r2SCAN+rVV10 with HSE06 band edges gives Cr vacancy in C18H15CrNO3 (P-1) a (0/-1) CTL above the VBM of 1.62 eV, a (0/-1) CTL below the CBM of 2.35 eV, a (-1/-2) CTL above the VBM of 3.65 eV and a (-1/-2) CTL below the CBM of 0.33 eV.

r2SCAN with HSE06 band edges predicts that cobalt replacing lithium in LiAsSe<sub>2</sub> (#9) (remark: further charges may be stable) has a (+2/+1) CTL above the VBM of 0.09 eV, a (+2/+1) CTL below the CBM of 1.19 eV, a (+1/0) CTL above the VBM of 1.12 eV and a (+1/0) CTL below the CBM of 0.17 eV.

r2SCAN with HSE06 band edges predicts that magnesium replacing aluminum in Ga<sub>3</sub>AlN<sub>4</sub> (#6) (remark: further charges may be stable) has a (0/-1) CTL above the VBM of 0.49 eV and a (0/-1) CTL below the CBM of 3.23 eV.

r2SCAN+rVV10 with HSE06 band edges gives a vacancy on the tellurium sublattice in hexagonal Ge<sub>2</sub>Sb<sub>2</sub>Te<sub>5</sub> (#164) (2d site at (1/3, 2/3, 0.41)) (remark: further charges may be stable) a (+2/0) CTL above the VBM of 0.10 eV and a (+2/0) CTL below the CBM of 0.43 eV.